Q: What does r²SCAN+D3(BJ) give for Al2S2Te [No. 12]?
A: The formation energy is -0.96 eV per atom.

Q: What does mBEEF give for the Pb_Si defect (site 5 of 6) in ordered Sn0.5Si3Ge2.5C [No. 160] (substituted fraction x = 1/18)?
A: The density of states within about 0.4 eV of the Fermi level is 0.048 states/eV per atom.

Task: estimate the r2SCAN meta-GGA result for a sheet of NiPSe3 [C2/m] (1 layer) (remark: not the ground state).
Answer: largest spin moment on one atom 1.367 μB

Task: estimate the SCAN result for V2W2B3C [Cm] (remark: doubtful: it includes the strain energy of another functional's geometry).
Answer: energy of mixing from VWB2 and VWC2 in the Amm2 structure 119.6 meV/atom